compound & symmetry & system & functional & remark & result \\
\hline
VFr$_2$OF$_5$ & I4mm, tetragonal & - & DFT-HSE06 & - & calculated widest band gap in the vicinity of the Fermi level 4.838 eV; calculated HOMO-LUMO gap 4.838 eV \\
Nb$_2$AgCuCs$_4$S$_8$ & F222, orthorhombic & - & DFT-PBEsol & - & formation energy from the elements -1.09 eV/atom \\
Sc6ZrS8 & Fm-3m & Cl substituting for S (6-fold site), 1 in 32 & DFT-PBEsol & doubtful & substitution energy 1.20 eV \\
Pd5AuAl6 & P2/m & neutral Pd vacancy (site 2 of 3), 24-atom cell & SCAN & - & electronic DOS in a window of about ±0.4 eV centered on the Fermi energy 0.271 states/eV per atom \\
CaLiCl$_3$ & R3c, rhombohedral & neutral antisite lithium on the calcium sublattice (LiCa), supercell of 40 atoms & DFT-HSE06 & - & calculated widest band gap in the vicinity of the Fermi level 6.885 eV; calculated HOMO-LUMO gap 0.156 eV; net spin magnetization integrated over the cell 1 μB; maximum atom-resolved spin moment 0.129 μB \\
CoIr$_2$ & C2/m, monoclinic & (100)-oriented surface, film thickness 9.3 Å & SOGGA & - & calculated band gap E$_g$ 0.00 eV \\
Al$_8$Co$_4$Sc & Immm, orthorhombic & aluminum-site cadmium (CdAl) (next to 5 Al, 4 Co and 1 Sc), 1 out of 16 & DFT-r2SCAN & - & electronic DOS in a window of about ±0.4 eV centered on the Fermi energy 0.653 states/eV per atom \\
Al$_2$GaScO$_6$ & P$\bar{3}$m1, trigonal & (10$\bar{1}$0)-oriented surface, film thickness 8.2 Å & vdW-DF2 & - & EA 4.06 eV \\
ZnHg$_4$CdS$_6$ & Cm, monoclinic & (010)-oriented surface, film thickness 6.1 Å & DFT-HSE06 & - & calculated band gap E$_g$ 2.11 eV \\
BiSnTi$_4$N$_2$ & P$\bar{6}$m2, hexagonal & (11$\bar{2}$0)-oriented surface, film thickness 4.8 Å & AM05 & doubtful: it includes the strain energy of another functional's geometry & γ$_{surf}$ 1.58 J/m² \\
ZnHg$_2$Cd$_2$S$_5$ & I$\bar{4}$m2, tetragonal & - & DFT-PBEsol & - & orientationally averaged effective hole mass (harmonic average) 0.157 m₀; Voigt–Reuss–Hill shear modulus 19.03 GPa; Hill-averaged Young's modulus 51.95 GPa; single-crystal elastic constant C11 95.15 GPa; single-crystal elastic constant C12 38.81 GPa \\
NbTiZr$_4$N$_6$ & P3m1, trigonal & nitrogen-site oxygen (ON) (site 2 of 6), 1 out of 24 & optPBE-vdW & doubtful: it includes the strain energy of another functional's geometry & substitution energy -1.60 eV \\
Al$_5$NP$_4$ & Imm2, orthorhombic & - & DFT-r2SCAN & - & average electron effective mass 0.42 m₀ \\
Zn$_4$Zr$_5$Sc & P4/mmm, tetragonal & (110)-oriented surface, film thickness 6.9 Å & DFT-HSE06 & doubtful: it includes the strain energy of another functional's geometry & γ$_{surf}$ 1.66 J/m² \\
Sn$_3$PdBa & I4mm, tetragonal & neutral tin monovacancy (VSn) (8-fold site), supercell of 25 atoms & r2SCAN+D3(BJ) & - & electronic DOS in a window of about ±0.4 eV centered on the Fermi energy 0.385 states/eV per atom \\
In$_2$TaTi$_3$ & P$\bar{3}$m1, trigonal & - & r2SCAN+SOC & - & formation energy from the elements -0.20 eV/atom \\
NiPt$_2$Fe$_3$ & C2/m, monoclinic & (100)-oriented surface, film thickness 12.8 Å & DFT-PBEsol & - & electronic DOS in a window of about ±0.2 eV centered on the Fermi energy 0.807 states/eV per atom; spin polarisation in the vicinity of the Fermi level -53.54 %; maximum atom-resolved spin moment 2.878 μB \\
ZnSrO$_2$ & Cmcm, orthorhombic & - & WC & - & average electron effective mass 0.30 m₀ \\
InTi$_4$MgN$_2$ & P$\bar{6}$m2, hexagonal & (11$\bar{2}$0)-oriented surface, film thickness 4.6 Å & DFT-HSE06 & - & electronic DOS in a window of about ±0.2 eV centered on the Fermi energy 0.479 states/eV per atom \\
α-AlAgO$_2$ & - & silver-site zinc (ZnAg), 1 out of 7 & DFT-r2SCAN & - & substitution energy 0.16 eV \\
Y$_4$Ba$_2$Se$_5$S & C2/m, monoclinic & - & DFT-PBEsol & - & cell volume per atom 25.7 Å³ per atom \\
Cu$_9$Ca$_2$Sr & C2/m, monoclinic & (100)-oriented surface, film thickness 12.6 Å & DFT-r2SCAN & - & mean nearest-neighbour (NN) spacing 2.599 Å; distance between the top and bottom atomic planes of the slab 11.72 Å; min. internuclear distance 2.451 Å \\
PuOBr & P4/nmm, tetragonal & (100)-oriented surface, film thickness 8.1 Å & DFT-HSE06 & - & ionization potential 4.86 eV \\
Al$_2$Ru & I4/mmm, tetragonal & (101)-oriented surface, film thickness 14.6 Å & WC & doubtful: it includes the strain energy of another functional's geometry & γ$_{surf}$ 2.42 J/m² \\
AlHf$_2$B$_6$ & P6/mmm, hexagonal & (10$\bar{1}$0)-oriented surface, film thickness 4.6 Å & optB88-vdW & - & electronic DOS in a window of about ±0.2 eV centered on the Fermi energy 0.443 states/eV per atom \\
RhCo3Pt & R3m & (11-20) surface, 7.8 Å film & r2SCAN+rVV10 & doubtful: it includes the strain energy of another functional's geometry & γ$_{surf}$ 2.51 J/m² \\
Pd$_4$Co & C2/m, monoclinic & - & r2SCAN+rVV10 & doubtful: the cells may be in different spin or electronic states, so their differences needn't come from the stated change & electronic DOS in a window of about ±0.4 eV centered on the Fermi energy 1.108 states/eV per atom \\
ZnPd$_4$Sc$_2$Y & R$\bar{3}$m, rhombohedral & zinc-site lithium (LiZn), 1 out of 4 & DFT-r2SCAN & - & substitution energy 0.22 eV \\
Hg2Zn6S5Se3 & R3m & neutral S vacancy (site 2 of 5), 48-atom cell, from the pure elements & PET-OMAD-S+D3(BJ) (machine-learned potential) & - & E$_{form}$ 2.41 eV \\
Zn$_2$V$_3$N & P4$_1$32, cubic & (001)-oriented surface, film thickness 8.1 Å & DFT-r2SCAN & - & workfunction 4.08 eV \\
Ir4AlIn2Sn3 & P2/m & - & PET-OMat-S (machine-learned potential) & - & v$_t$ (polycrystal) 2.048 km s⁻¹; Debye characteristic temperature from elastic data 254.9 K \\
NbHf$_3$S$_8$ & P$\bar{3}$m1, trigonal & sulfur-site phosphorus (PS) (site 3 of 4), 1 out of 24 & DFT-r2SCAN & - & electronic DOS in a window of about ±0.4 eV centered on the Fermi energy 0.318 states/eV per atom \\